alpha-quartz SiO2 (space group P3221), B on Si's site next to interstitial Na, charge -1, spin 1/2, about C1 symmetry, nucleus: Na with 6 O at 2.14 to 2.49 Å, part of the defect, 3.02 Å from the atom with the most spin | HSE06 hybrid DFT (remark: this charge is never the stable one; the isotropic part lacks core polarization) | isotropic ²³Na HFCC: 5.81 MHz | axial component (A∥ − A<sub>iso</sub>)/2 of the sodium-23 hyperfine tensor: 0.54 MHz
rocksalt MgO, nitrogen–sodium defect pair (N<sub>O</sub>–Na<sub>Mg</sub>), charge 0, spin 1, about C2v symmetry, nucleus: Na with 5 O at 2.15 to 2.22 Å and 1 N at 2.24 Å, part of the defect, 2.24 Å from the atom with the most spin | PBEsol on HSE06 geometries (remark: the isotropic part lacks core polarization) | isotropic ²³Na HFCC: 0.22 MHz | axial component (A∥ − A<sub>iso</sub>)/2 of the sodium-23 hyperfine tensor: 4.14 MHz
diamond cubic Si, gold–sodium defect pair (Au<sub>Si</sub>–Na<sub>i</sub>), charge +1, spin 1/2, about Cs symmetry, nucleus: Na with 9 Si at 2.52 to 2.84 Å and 1 Au at 2.68 Å, part of the defect, 4.47 Å from the atom with the most spin | PBEsol on HSE06 geometries (remark: the ground state is unsure; the isotropic part lacks core polarization) | isotropic ²³Na HFCC: 0.36 MHz | axial component (A∥ − A<sub>iso</sub>)/2 of the sodium-23 hyperfine tensor: 0.32 MHz